C21H14N2O2 in P-1; r²SCAN+rVV10; density-of-states mass of conduction electrons 4.9 m_0; conduction-band effective DOS at 300 K 2.7e+20 cm^-3; energy separation to the next conduction band 0.01 eV; effective mass of a hole (m*_h) 4.3 m_0; valence band DOS mass 3.6 m_0; effective DOS N_v (T = 300 K) 1.7e+20 cm^-3
C8H10K2O10 in P21/c; r²SCAN+rVV10; stiffness coefficient c11 28.0 GPa; stiffness coefficient c12 16.7 GPa; stiffness coefficient c13 14.6 GPa; stiffness coefficient c22 67.2 GPa; stiffness coefficient c23 36.2 GPa; stiffness coefficient c33 70.9 GPa